Crystal, Symmetry, Method, Magnetic moment [μB per atom]
Ca3Rh8B6, Fmmm, DFT (PBE), 0.0
Li4SrTe3, R-3m, DFT (PBE), 0.0